DFT results

Q: What does DFT-PBEsol give for BaSc2Ni9 in R-3m?
A: The bulk modulus K is 142 GPa.

Task: estimate the SevenNet-l3i5+D3(BJ) (machine-learned potential) result for Cu4Cd2Si2Te5S3 in P1.
Answer: transverse elastic wave velocity in the polycrystal 1.695 km s⁻¹ and Debye temperature derived from elastic moduli 197.5 K

Task: estimate the DFT-r2SCAN result for the (001) face of Pd8Al in I4/mmm (5.8 Å thick film).
Answer: average nearest-neighbor distance ⟨dNN⟩ 2.631 Å, slab thickness d between the centres of the outermost atoms 3.924 Å and minimum distance between any two atoms 2.578 Å

Q: What does SevenNet-l3i5 (machine-learned potential) give for CsK3Sc2In2O8 in C2/m?
A: The enthalpy of formation is -2.1 eV per atom.